Computed values

formula; symmetry; theory; ΔEf [eV atom⁻¹]
BaO6Pt2Zn; Amm2, orthorhombic; MACE-MPA-0 (machine-learned potential); -1.2
CuSnPTe; R3m; GGA-PBEsol; -0.1